Computed values

Within DFT (PBE), a 2D sheet of BiSbSeTe2 is found to have a cell length a of 4.278 Å, a mean nearest-neighbor separation of 3.033 Å and a thickness t measured between outermost atomic centres of 7.190 Å.